## trigonal Cl2 Ge1 Y2 (P-3m1), free-standing 2D crystal, 1 layer
mBEEF results
ionisation energy: 4.5 eV